First-principles data

[vdW-DF-C09] monoclinic Li4Ag4Se3S (Cm): mixing energy relative to LiAgS and LiAgSe in the Pmn21 structure = 0.745 meV per atom